First-principles data

amorphous HfO2 with 6.7×10¹⁴ OH/cm², reaction O-H* + Y(MeCp)3 → O-Y(MeCp)2* + MeCpH (Y(MeCp)3 = tris(methylcyclopentadienyl)yttrium) at a full inhibitor layer of butanethiol (bound by BuSH + OH* → C4H9S* + H2O; 3.3 per nm²), slab cell with a surface area of 1.19 nm² / rev-vdW-DF2//r2SCAN+rVV10 (remark: not checked against measurements; a surface atom is drawn up, over an unknown barrier; one patch of a glass that a learned potential made; the separated products may be too high) / reaction energy (from the separated reactants to the separated products): 0.27 eV
bare ruthenium(0001), reaction Hf(NMe2)4 → C8H23HfN4* + H* (by C-H scission; Hf(NMe2)4 = tetrakis(dimethylamido)hafnium) at a full inhibitor layer of (diethylamino)trimethylsilane (bound by SiMe3(NEt2) → SiC7H18N* + ½ H2; 1.9 per nm²), less one molecule per cell,, slab cell with a surface area of 1.57 nm² / rev-vdW-DF2//r2SCAN+rVV10 (remark: not checked against measurements; an unconfirmed saddle) / transition-state energy (relative to the separated reactants): -2.44 eV / activation barrier (from the adsorbed state): 0.37 eV / shift of the transition-state energy by the inhibitor (inhibited less uninhibited surface, each at its best site): 0.40 eV
amorphous Al2O3 with 7.2×10¹⁴ OH/cm², reaction O-H* + SiHCl3 → O-SiHCl2* + HCl, slab cell with a surface area of 1.11 nm² / r2SCAN+rVV10 (remark: one patch of a glass that a learned potential made; other bonds change too; the slab has a lower form) / lower bound on the transition state's imaginary frequency: 123 cm-1
bare tungsten(110), (cyclopentadienyl)tris(dimethylamido)hafnium adsorbed on a full inhibitor layer of butyltrihydroxysilane (bound by Si(nBu)(OH)3 → SiC4H11O3* + ½ H2; 5.4 per nm²), slab cell with a surface area of 1.48 nm² / r2SCAN+rVV10 (remark: not checked against measurements) / molecular adsorption energy (negative if bound): -0.55 eV
amorphous SiO2 with 4.1×10¹⁴ OH/cm², reaction O-H* + TiI4 → O-TiI3* + HI at a full inhibitor layer of (dimethylamino)trimethylsilane (bound by SiMe3(NMe2) + H* → SiC3H9* + C2H7N; 2.8 per nm²), less one molecule per cell,, surface cell area 1.45 nm², p = 10 Pa / transition-state theory on HSE06-D3(BJ)//r2SCAN+rVV10 (remark: not checked against measurements; one patch of a glass that a learned potential made; the slab has a lower form; with estimated vibrations) / log10 of the net rate per site in s⁻¹, ignoring competing reactions (250 °C): -1.0 / log10 of the net rate per site in s⁻¹, ignoring competing reactions (400 °C): -1.0 / log10 of the net rate per site in s⁻¹, ignoring competing reactions (550 °C): -0.9
Si0.5Ge0.5(100), with OH on each dimer's Si and H on its Ge, on alternate sides of the row, reaction O-H* + Hf(NMe2)4 → O-Hf(NMe2)3* + HNMe2 (Hf(NMe2)4 = tetrakis(dimethylamido)hafnium), 1.22 nm² cell / optB88-vdW//r2SCAN+rVV10 (remark: not checked against measurements; one random arrangement of the alloy) / reaction energy (from the separated reactants to the adsorbed products): -2.41 eV / reaction energy (from the separated reactants to the separated products): -1.59 eV / desorption energy of the gaseous product: 0.81 eV
O-covered TiN(111) (1 ML O in the sites the next N layer would occupy), 1/3 of the O carrying H, H2O adsorbed on a full inhibitor layer of trimethoxy(propyl)silane (bound by Si(nPr)(OMe)3 + H* → SiC5H13O2* + CH4O; 1.8 per nm²), slab cell with a surface area of 1.62 nm² / rev-vdW-DF2//r2SCAN+rVV10 (remark: r2SCAN+rVV10 missed its lab check on layers' densities and losses) / molecular adsorption energy (negative if bound): -0.65 eV
bare copper(110), HfCl4 adsorbed on a full inhibitor layer of (dimethylamino)trimethylsilane (bound by SiMe3(NMe2) → SiC5H14N* + ½ H2; 1.9 per nm²), less one molecule per cell,, slab cell with a surface area of 1.08 nm² / rev-vdW-DF2//r2SCAN+rVV10 (remark: not checked against measurements; the inhibitors move aside, over an unknown barrier) / molecular adsorption energy (negative if bound): -1.84 eV
theta-TaN(0001), NH-terminated, with NH filling all sites of the next N layer, aniline adsorbed, slab cell with a surface area of 0.89 nm² / transition-state theory on rev-vdW-DF2//r2SCAN+rVV10 (remark: not checked against measurements; a structure isn't fully relaxed; its electronic state is in doubt) / Arrhenius activation energy of molecular desorption (250 °C): 0.39 eV / log10 of the rate constant of molecular desorption in s⁻¹ (150 °C): 11.7 / log10 of the rate constant of molecular desorption in s⁻¹ (250 °C): 12.6
bare Pt(111), reaction Hf(NMe2)4 → C8H23HfN4* + H* (by C-H scission; Hf(NMe2)4 = tetrakis(dimethylamido)hafnium) at a full inhibitor layer of butanal (bound by butanal → C4H7O* + ½ H2; 5.4 per nm²), less one molecule per cell,, 1.67 nm² cell, gas at 10 Pa / transition-state theory on r2SCAN+rVV10 (remark: not checked against measurements; the reference layer relaxed to a lower form; with estimated vibrations) / Arrhenius activation energy of the reaction from the adsorbed state (250 °C): 0.77 eV / log10 of the prefactor of the reaction from the adsorbed state in s⁻¹ (250 °C): 9.2 / log10 of the rate constant of the reaction from the adsorbed state in s⁻¹ (250 °C): 1.8 / log10 of the reaction probability per collision (250 °C): -10.7
amorphous MoO3 with 4.1 OH per nm² (a model of molybdenum's native oxide), reaction MoCl5 → MoCl4* + Cl* at a full inhibitor layer of bis(dimethylamino)dimethylsilane (bound by SiMe2(NMe2)2 + H* → SiC4H12N* + C2H7N; 2.0 per nm²), 1.46 nm² cell, gas at 10 Pa / transition-state theory on rev-vdW-DF2//r2SCAN+rVV10 (remark: not checked against measurements; a structure isn't fully relaxed; an unconfirmed saddle; one patch of a glass that a learned potential made; with estimated vibrations) / log10 of the rate constant of the reaction from the adsorbed state in s⁻¹ (400 °C): 12.0
amorphous Si3N4 slab terminated by F (4.3 per nm²) and NH (4.3 per nm²), reaction Mo(PhEt)2 → Mo(PhEt)* + PhEt (Mo(PhEt)2 = bis(ethylbenzene)molybdenum), surface cell area 1.16 nm², p = 10 Pa / transition-state theory on r2SCAN+rVV10 (remark: this method missed its lab check on sticking probabilities; a lower path may exist; an upper limit; crowded by its periodic images; from a constrained structure, not a true saddle; its edge-sharing tetrahedra may be unusually reactive; one patch of a glass that a learned potential made; the slab has a lower form; with estimated vibrations) / Arrhenius activation energy of the reaction from the adsorbed state (250 °C): 2.01 eV / log10 of the prefactor of the reaction from the adsorbed state in s⁻¹ (250 °C): 11.1 / log10 of the rate constant of the reaction from the adsorbed state in s⁻¹ (250 °C): -8.3
Mo(110)-(2×1)-O (0.5 ML, threefold hollow sites), reaction MoO2Cl2 → MoOCl2* + O* at a full inhibitor layer of butanethiol (bound by BuSH → C4H9S* + ½ H2; 5.0 per nm²), less one molecule per cell,, slab cell with a surface area of 1.82 nm² / rev-vdW-DF2//r2SCAN+rVV10 (remark: not checked against measurements; the inhibitors move aside, over an unknown barrier; the reference layer relaxed to a lower form) / reaction energy (from the separated reactants to the adsorbed products): -1.22 eV
wurtzite CoO(0001) with 5.7 bridging OH per nm² (a model of native cobalt oxide), HfCl4 adsorbed on a full inhibitor layer of butylphosphonic acid (bound by BuPO3H2 → PC4H10O3* + H*; 2.8 per nm²), slab cell with a surface area of 1.40 nm² / optB88-vdW//r2SCAN+rVV10 (remark: not checked against measurements; it binds more strongly between the inhibitors; this method nearly closes the oxide's gap) / molecular adsorption energy (negative if bound): -1.64 eV
hydrogen-terminated silicon (110) surface with one H atom on each topmost Si, MoOCl4 adsorbed, slab cell with a surface area of 1.25 nm² / rev-vdW-DF2//r2SCAN+rVV10 (remark: not checked against measurements; an electron probably moves on adsorption) / molecular adsorption energy (negative if bound): -0.62 eV